Calculated properties

r2SCAN with HSE06 band edges predicts that the W_Ge defect in zinc-blende Ge0.5Si0.5 (μi = μi(pure element) for every species) (remark: not checked against measurements) has a defect formation energy at mid-gap of 3.41 eV and a q minimizing the formation energy E_f(q) at EF = Eg/2 above the VBM of 0.00 e.
r2SCAN+rVV10 with HSE06 band edges predicts that the Li_i defect in α-GeTe (μi = μi(pure element) for every species) (remark: a lower state may be missing; not checked against measurements) has a defect formation energy at mid-gap of -0.46 eV and a q minimizing the formation energy E_f(q) at EF = Eg/2 above the VBM of 1 e.
r2SCAN with HSE06 band edges predicts that the Zn_Zr defect in ordered Hf0.5Zr0.5O2 (Cmmm) (μi = μi(pure element) for every species) (remark: not checked against measurements) has a defect formation energy at mid-gap of 7.10 eV and a q minimizing the formation energy E_f(q) at EF = Eg/2 above the VBM of -2 e.
HSE06 predicts that the W_Al defect in Al7BN8 (Cm) (ordered alloy, 4-fold N-coordinated 4b site, mean host bond length 1.90 Å, pure-element chemical potentials) (remark: a hybrid suits this metal reservoir poorly; not checked against measurements) has a defect formation energy at mid-gap of 4.77 eV, a q minimizing the formation energy E_f(q) at EF = Eg/2 above the VBM of 2 e, a formation energy E_f of the defect with charge +3 for a Fermi level at the top of the valence band of -2.41 eV, a formation energy E_f of the defect with charge +2 for a Fermi level at the top of the valence band of -0.29 eV, a formation energy E_f of the defect with charge +1 for a Fermi level at the top of the valence band of 2.35 eV and a formation energy E_f of the defect with charge 0 for a Fermi level at the top of the valence band of 5.79 eV.
HSE06 predicts that the P_Nb defect in ferroelectric LiNbO3 (μi = μi(pure element) for every species) (remark: a hybrid suits this metal reservoir poorly; not checked against measurements) has a defect formation energy at mid-gap of 3.40 eV, a q minimizing the formation energy E_f(q) at EF = Eg/2 above the VBM of 0.00 e, a formation energy E_f of the defect with charge +4 for a Fermi level at the top of the valence band of -3.97 eV, a formation energy E_f of the defect with charge +2 for a Fermi level at the top of the valence band of -0.39 eV and a formation energy E_f of the defect with charge 0 for a Fermi level at the top of the valence band of 3.40 eV.
r2SCAN with HSE06 band edges gives the Co_In defect in wurtzite InN (P6_3mc) (μi = μi(pure element) for every species) (remark: an unsure finite-size correction; not checked against measurements) a defect formation energy at mid-gap of 1.37 eV and a q minimizing the formation energy E_f(q) at EF = Eg/2 above the VBM of 1 e.
r2SCAN with HSE06 band edges gives Zr on Ca's site in CaF2 (Fm-3m) (with the pure elements as reservoirs) (remark: not checked against measurements) a defect formation energy at mid-gap of -0.15 eV and a q minimizing the formation energy E_f(q) at EF = Eg/2 above the VBM of 2 e.
HSE06 gives the Ir_In defect in bixbyite In2O3 (8a site, 6-fold coordinated by O, average neighbour distance 2.18 Å, with elemental reservoirs) (remark: a lower state may be missing; a hybrid suits this metal reservoir poorly; not checked against measurements) a defect formation energy at mid-gap of 1.78 eV, a q minimizing the formation energy E_f(q) at EF = Eg/2 above the VBM of 1 e, a formation energy E_f of the defect with charge +3 for a Fermi level at the top of the valence band of -0.95 eV, a formation energy E_f of the defect with charge +2 for a Fermi level at the top of the valence band of -0.65 eV, a formation energy E_f of the defect with charge +1 for a Fermi level at the top of the valence band of 0.47 eV and a formation energy E_f of the defect with charge 0 for a Fermi level at the top of the valence band of 2.61 eV.
rev-vdW-DF2 with HSE06 band edges predicts that substitutional vanadium in Ge-I (μi = μi(pure element) for every species) (remark: an unsure finite-size correction; not checked against measurements) has a defect formation energy at mid-gap of 1.94 eV and a q minimizing the formation energy E_f(q) at EF = Eg/2 above the VBM of -1 e.
rev-vdW-DF2 with HSE06 band edges predicts that interstitial N in wurtzite CdS (P63mc) (with the pure elements as reservoirs) (remark: a lower state may be missing; not checked against measurements) has a defect formation energy at mid-gap of 3.31 eV and a q minimizing the formation energy E_f(q) at EF = Eg/2 above the VBM of 1 e.
HSE06 gives the As_i defect in N2OSi2 (Cmc2_1) (μi = μi(pure element) for every species) (remark: a lower state may be missing; not checked against measurements) a defect formation energy at mid-gap of 5.53 eV, a q minimizing the formation energy E_f(q) at EF = Eg/2 above the VBM of 1 e, a formation energy E_f of the defect with charge +3 for a Fermi level at the top of the valence band of 0.17 eV, a formation energy E_f of the defect with charge +2 for a Fermi level at the top of the valence band of 0.57 eV, a formation energy E_f of the defect with charge +1 for a Fermi level at the top of the valence band of 2.23 eV and a formation energy E_f of the defect with charge 0 for a Fermi level at the top of the valence band of 5.57 eV.
rev-vdW-DF2 with HSE06 band edges predicts that the B_Si defect in 3C-CSi (μi = μi(pure element) for every species) (remark: not checked against measurements) has a defect formation energy at mid-gap of 1.99 eV and a q minimizing the formation energy E_f(q) at EF = Eg/2 above the VBM of -1 e.
HSE06 predicts that Mn on Sn's site in rutile SnO2 (P42/mnm) (with the pure elements as reservoirs) (remark: a hybrid suits this metal reservoir poorly; not checked against measurements) has a defect formation energy at mid-gap of 0.32 eV, a q minimizing the formation energy E_f(q) at EF = Eg/2 above the VBM of 0.00 e, a formation energy E_f of the defect with charge +1 for a Fermi level at the top of the valence band of 0.01 eV, a formation energy E_f of the defect with charge 0 for a Fermi level at the top of the valence band of 0.32 eV and a formation energy E_f of the defect with charge -1 for a Fermi level at the top of the valence band of 2.66 eV.
rev-vdW-DF2 with HSE06 band edges gives the W_Zr defect in O2Zr (P4_2/nmc) (μi = μi(pure element) for every species) (remark: not checked against measurements) a defect formation energy at mid-gap of 4.34 eV and a q minimizing the formation energy E_f(q) at EF = Eg/2 above the VBM of 2 e.
HSE06 predicts that the Sn_B defect in h-BN (μi = μi(pure element) for every species) (remark: not checked against measurements) has a defect formation energy at mid-gap of 7.92 eV, a q minimizing the formation energy E_f(q) at EF = Eg/2 above the VBM of 0.00 e, a formation energy E_f of the defect with charge +1 for a Fermi level at the top of the valence band of 5.47 eV, a formation energy E_f of the defect with charge 0 for a Fermi level at the top of the valence band of 7.92 eV and a formation energy E_f of the defect with charge -1 for a Fermi level at the top of the valence band of 10.73 eV.
r2SCAN with HSE06 band edges predicts that the N_P defect in zinc-blende AlP (μi = μi(pure element) for every species) (remark: not checked against measurements) has a defect formation energy at mid-gap of 0.02 eV and a q minimizing the formation energy E_f(q) at EF = Eg/2 above the VBM of 0.00 e.
r2SCAN with HSE06 band edges predicts that the Ni_Al defect in Al3N4Y (Cm) (atomically ordered alloy, substitution at the 2a Wyckoff site, 4 neighbouring N atoms, average site–N distance 1.96 Å, atoms exchanged with the pure elements) (remark: not checked against measurements) has a defect formation energy at mid-gap of 4.22 eV and a q minimizing the formation energy E_f(q) at EF = Eg/2 above the VBM of -1 e.
rev-vdW-DF2 with HSE06 band edges gives the Al_Ga defect in GaSb-I (μi = μi(pure element) for every species) (remark: an unsure finite-size correction; not checked against measurements) a defect formation energy at mid-gap of -0.06 eV and a q minimizing the formation energy E_f(q) at EF = Eg/2 above the VBM of 0.00 e.
HSE06 gives the As_i defect in zinc-blende SeZn (F-43m) (μi = μi(pure element) for every species) (remark: a lower state may be missing; not checked against measurements) a defect formation energy at mid-gap of 3.59 eV, a q minimizing the formation energy E_f(q) at EF = Eg/2 above the VBM of 1 e, a formation energy E_f of the defect with charge +1 for a Fermi level at the top of the valence band of 2.38 eV, a formation energy E_f of the defect with charge 0 for a Fermi level at the top of the valence band of 3.91 eV and a formation energy E_f of the defect with charge -1 for a Fermi level at the top of the valence band of 5.56 eV.
r2SCAN+rVV10 with HSE06 band edges gives the Ru_i defect in alpha-As2Se3 (μi = μi(pure element) for every species) (remark: a lower state may be missing; not checked against measurements) a defect formation energy at mid-gap of 1.14 eV and a q minimizing the formation energy E_f(q) at EF = Eg/2 above the VBM of 0.00 e.
rev-vdW-DF2 with HSE06 band edges predicts that Y on In's site in zinc-blende InSb (F-43m) (with the pure elements as reservoirs) (remark: an unsure finite-size correction; not checked against measurements) has a defect formation energy at mid-gap of -0.50 eV and a q minimizing the formation energy E_f(q) at EF = Eg/2 above the VBM of 0.00 e.
HSE06 gives interstitial Mg in α-Ga2O3 (R-3c) (with the pure elements as reservoirs) (remark: a lower state may be missing; not checked against measurements) a defect formation energy at mid-gap of -2.08 eV, a q minimizing the formation energy E_f(q) at EF = Eg/2 above the VBM of 2 e and a formation energy E_f of the defect with charge +2 for a Fermi level at the top of the valence band of -6.72 eV.
HSE06 predicts that interstitial B in HfSiO4 (I41/amd) (with the pure elements as reservoirs) (remark: a lower state may be missing; not checked against measurements) has a defect formation energy at mid-gap of 2.57 eV, a q minimizing the formation energy E_f(q) at EF = Eg/2 above the VBM of 3 e, a formation energy E_f of the defect with charge +3 for a Fermi level at the top of the valence band of -8.25 eV, a formation energy E_f of the defect with charge +1 for a Fermi level at the top of the valence band of 0.63 eV, a formation energy E_f of the defect with charge -1 for a Fermi level at the top of the valence band of 11.06 eV and a formation energy E_f of the defect with charge -2 for a Fermi level at the top of the valence band of 16.93 eV.
HSE06 gives the Zn_Sb defect in orthorhombic Sb2Se3 (Pnma) (4c Wyckoff site, 6 Se neighbors at an average of 2.95 Å, chemical potentials referenced to the elemental phases (Δμi = 0)) (remark: not checked against measurements) a defect formation energy at mid-gap of -0.46 eV, a q minimizing the formation energy E_f(q) at EF = Eg/2 above the VBM of -1 e, a formation energy E_f of the defect with charge +1 for a Fermi level at the top of the valence band of -0.59 eV and a formation energy E_f of the defect with charge -1 for a Fermi level at the top of the valence band of 0.27 eV.
r2SCAN+rVV10 with HSE06 band edges predicts that interstitial C in rhombohedral Bi2Te3 (R-3m) (with the pure elements as reservoirs) (remark: a lower state may be missing; not checked against measurements) has a defect formation energy at mid-gap of 4.49 eV and a q minimizing the formation energy E_f(q) at EF = Eg/2 above the VBM of -2 e.
rev-vdW-DF2 with HSE06 band edges predicts that the Al_Zr defect in zircon-type O4SiZr (μi = μi(pure element) for every species) (remark: not checked against measurements) has a defect formation energy at mid-gap of 3.86 eV and a q minimizing the formation energy E_f(q) at EF = Eg/2 above the VBM of -1 e.
rev-vdW-DF2 with HSE06 band edges predicts that the B_i defect in CN4Si2 (Aea2) (μi = μi(pure element) for every species) (remark: a lower state may be missing; not checked against measurements) has a defect formation energy at mid-gap of 2.68 eV and a q minimizing the formation energy E_f(q) at EF = Eg/2 above the VBM of 0.00 e.
rev-vdW-DF2 with HSE06 band edges predicts that the Al_i defect in LiNbO3-type LiO3Ta (μi = μi(pure element) for every species) (remark: a lower state may be missing; the guest may have taken a host atom's site; not checked against measurements) has a defect formation energy at mid-gap of -4.53 eV and a q minimizing the formation energy E_f(q) at EF = Eg/2 above the VBM of 3 e.
r2SCAN with HSE06 band edges predicts that the Al_i defect in N5Ta3 (Cmcm) (μi = μi(pure element) for every species) (remark: a lower state may be missing; not checked against measurements) has a defect formation energy at mid-gap of -1.78 eV and a q minimizing the formation energy E_f(q) at EF = Eg/2 above the VBM of 3 e.
r2SCAN with HSE06 band edges predicts that Ca on Y's site in cubic Y2O3 (Ia-3) (on the 8a site with 6 O neighbours at a mean 2.28 Å, with the pure elements as reservoirs) (remark: not checked against measurements) has a defect formation energy at mid-gap of 2.48 eV and a q minimizing the formation energy E_f(q) at EF = Eg/2 above the VBM of -1 e.
r2SCAN with HSE06 band edges predicts that the Sr_Sn defect in O4SnZn2 (P4_122) (μi = μi(pure element) for every species) (remark: not checked against measurements) has a defect formation energy at mid-gap of 2.44 eV and a q minimizing the formation energy E_f(q) at EF = Eg/2 above the VBM of -2 e.
r2SCAN+rVV10 with HSE06 band edges predicts that Y on Ge's site in cristobalite-like GeSe2 (I-42d) (with the pure elements as reservoirs) (remark: not converged with the cell's size; not checked against measurements) has a defect formation energy at mid-gap of -2.87 eV and a q minimizing the formation energy E_f(q) at EF = Eg/2 above the VBM of -1 e.